At the r²SCAN+rVV10 and r²SCAN level, BaTaNbS6 (P3) shows a largest shear thickness coupling k2 of 2.4 %, a largest clamped film e31f of 0.58 C/m² and a largest harvesting figure of 2.1 GPa.
At the r2SCAN meta-GGA level, BeSeO3·H2O (P212121) shows a largest shear thickness coupling k2 of 0.8 %, a largest clamped film e31f of 0.16 C/m² and a largest harvesting figure of 0.66 GPa.
At the r2SCAN meta-GGA level, Zr3Ni4Bi4 (I-42m) shows a largest shear thickness coupling k2 of 0.2 %, a largest clamped film e31f of 0.18 C/m² and a largest harvesting figure of 0.15 GPa.
According to r2SCAN meta-GGA, La6Al2GeS14 (P3) has a largest shear thickness coupling k2 of 3.8 %, a largest clamped film e31f of 0.69 C/m² and a largest harvesting figure of 2.9 GPa.
According to r²SCAN and PBEsol, Gd4Al4O11 (Pm) has a largest shear thickness coupling k2 of 0.6 %, a largest clamped film e31f of 0.56 C/m² and a largest harvesting figure of 1.4 GPa.
According to r²SCAN+rVV10 and r²SCAN, Au3VSe4 (P-43m) has a largest shear thickness coupling k2 of 3.7 %, a largest clamped film e31f of 0.28 C/m² and a largest harvesting figure of 0.88 GPa.
At the r2SCAN meta-GGA level, Nb2RuPtSn2 (I-42d) shows a largest shear thickness coupling k2 of 5.4 %, a largest clamped film e31f of 1.34 C/m² and a largest harvesting figure of 6.0 GPa.
According to r2SCAN meta-GGA, half-Heusler ThNiSn has a largest shear thickness coupling k2 of 4.2 %, a largest clamped film e31f of 0.97 C/m² and a largest harvesting figure of 3.4 GPa.
At the r2SCAN meta-GGA level, BaSrMo2O8 (I-4m2) shows a largest shear thickness coupling k2 of 0.3 %, a largest clamped film e31f of 0.09 C/m² and a largest harvesting figure of 0.13 GPa.
According to r2SCAN meta-GGA, MgTiSiO5 (Cc) has a largest shear thickness coupling k2 of 28.7 %, a largest clamped film e31f of 5.17 C/m² and a largest harvesting figure of 42.1 GPa.
At the r2SCAN meta-GGA level, KBPO4F (Cc) shows a largest shear thickness coupling k2 of 0.8 %, a largest clamped film e31f of 0.19 C/m² and a largest harvesting figure of 0.77 GPa.
According to r2SCAN meta-GGA, MgZn2Se3 (Cc) has a largest shear thickness coupling k2 of 0.3 %, a largest clamped film e31f of 0.10 C/m² and a largest harvesting figure of 0.1 GPa.
According to r²SCAN+U and HSE06, Sc2TiVO6 (R3) has a largest shear thickness coupling k2 of 0.9 %, a largest clamped film e31f of 0.38 C/m² and a largest harvesting figure of 0.82 GPa.
At the r²SCAN+rVV10 and r²SCAN level, WMo3Se8 (P-6m2) shows a largest shear thickness coupling k2 of 0.0 %, a largest clamped film e31f of 0.05 C/m² and a largest harvesting figure of 0 GPa.
According to r2SCAN meta-GGA, Ag2CuAsO4 (P1) has a largest shear thickness coupling k2 of 7.1 %, a largest clamped film e31f of 0.80 C/m² and a largest harvesting figure of 5.8 GPa.
According to r2SCAN meta-GGA, β-NaFeO2-type lithium gallium diselenide has a largest shear thickness coupling k2 of 0.8 %, a largest clamped film e31f of 0.15 C/m² and a largest harvesting figure of 0.29 GPa.
According to r2SCAN meta-GGA, Cu2CdSiSe3S (Cm) has a largest shear thickness coupling k2 of 1.5 %, a largest clamped film e31f of 0.23 C/m² and a largest harvesting figure of 0.6 GPa.
According to r2SCAN meta-GGA, Nb2FeNiSn2 (I-42d) has a largest shear thickness coupling k2 of 10.5 %, a largest clamped film e31f of 2.26 C/m² and a largest harvesting figure of 13.9 GPa.
At the r2SCAN meta-GGA level, ordered In0.5Ga0.5N (Pmc21) shows a largest shear thickness coupling k2 of 4.3 %, a largest clamped film e31f of 0.90 C/m² and a largest harvesting figure of 7.2 GPa.
At the r2SCAN meta-GGA level, dravite (NaMg3Al6Si6O18(BO3)3(OH)4) shows a largest shear thickness coupling k2 of 1.8 %, a largest clamped film e31f of 0.16 C/m² and a largest harvesting figure of 0.48 GPa.
According to r²SCAN+U and HSE06, SrLaFeRuO6 (Pc) has a largest shear thickness coupling k2 of 0.2 %, a largest clamped film e31f of 0.24 C/m² and a largest harvesting figure of 0.26 GPa.
At the r2SCAN meta-GGA level, RbGe3TaO9 (P-6c2) shows a largest shear thickness coupling k2 of 0.0 %, a largest clamped film e31f of 0.02 C/m² and a largest harvesting figure of 0.01 GPa.
At the r²SCAN+U and HSE06 level, La3YFe4O12 (Pm) shows a largest shear thickness coupling k2 of 0.5 %, a largest clamped film e31f of 0.40 C/m² and a largest harvesting figure of 0.6 GPa.
At the r²SCAN and HSE06 level, Gd3WO6(BO3) (P63) shows a largest shear thickness coupling k2 of 4.2 %, a largest clamped film e31f of 0.60 C/m² and a largest harvesting figure of 2.6 GPa.
According to r2SCAN meta-GGA, Mg2ZnSeS2 (Cmc21) has a largest shear thickness coupling k2 of 3.3 %, a largest clamped film e31f of 0.34 C/m² and a largest harvesting figure of 1.7 GPa.
At the r²SCAN+rVV10 and r²SCAN level, InTe (R3m) shows a largest shear thickness coupling k2 of 0.2 %, a largest clamped film e31f of 0.03 C/m² and a largest harvesting figure of 0.01 GPa.
At the r2SCAN meta-GGA level, Nd3WO6(BO3) (P63) shows a largest shear thickness coupling k2 of 3.3 %, a largest clamped film e31f of 0.40 C/m² and a largest harvesting figure of 1.3 GPa.
According to r²SCAN+U and HSE06, Ba3Fe2Ge4O14 (C2) has a largest shear thickness coupling k2 of 22.0 %, a largest clamped film e31f of 1.59 C/m² and a largest harvesting figure of 20.4 GPa.
At the r2SCAN meta-GGA level, Pb2NbO2(SeO3)2Cl (P21) shows a largest shear thickness coupling k2 of 0.9 %, a largest clamped film e31f of 0.36 C/m² and a largest harvesting figure of 0.82 GPa.
According to r²SCAN+U and HSE06, Zn3Mn9O16 (P-4m2) has a largest shear thickness coupling k2 of 0.1 %, a largest clamped film e31f of 0.09 C/m² and a largest harvesting figure of 0.08 GPa.
According to r²SCAN and HSE06, AgB2O4 (I-42d) has a largest shear thickness coupling k2 of 0.4 %, a largest clamped film e31f of 0.20 C/m² and a largest harvesting figure of 0.63 GPa.
At the r2SCAN meta-GGA level, β-trilithium vanadate shows a largest shear thickness coupling k2 of 8.7 %, a largest clamped film e31f of 0.64 C/m² and a largest harvesting figure of 5.9 GPa.